DFT results

W2MoSi6 (C222), +1.5% uniaxial strain along [100] | DFT-PBEsol | largest Mo–ligand distance in the first coordination shell 2.668 Å | mean lateral strain ε_lat -0.281 %